formula  space group  case  functional  remark  ⁹¹Zr Fermi contact term A_iso [MHz]
monoclinic ZrO2  P21/c  Mg on Zr's site next to a vacancy of O, charge +1, spin 1/2, on the O site with 3 Zr at a mean 2.09 Å, about C1 symmetry, nucleus: Zr with 7 O at 2.04 to 2.28 Å, 4.64 Å from the atom with the most spin  PBEsol on HSE06 geometries  this charge is never the stable one; the isotropic part is numerically unsure by about 3 MHz; the isotropic part lacks core polarization  -2.34
zircon (ZrSiO4)  -  oxygen–silicon divacancy (VO–VSi), charge -1, spin 1/2, about C1 symmetry, nucleus: Zr with 8 O at 2.00 to 2.40 Å, 2.15 Å from the atom with the most spin  PBEsol on HSE06 geometries  this charge is never the stable one; the isotropic part is numerically unsure by about 3 MHz; the isotropic part lacks core polarization  -3.95
ordered Hf0.5Zr0.5O2  Pc  Si–H defect pair (Si_{Hf}–H_{i}), polar orthorhombic phase, Hf and Zr in alternate (001) planes, charge 0, spin 1/2, about C1 symmetry, nucleus: Zr with 7 O at 2.09 to 2.31 Å, 3.3 Å from the atom with the most spin  DD-PBE0 on HSE06 geometries  this charge is never the stable one; the isotropic part is numerically unsure by about 3 MHz; the isotropic part lacks core polarization  -5.22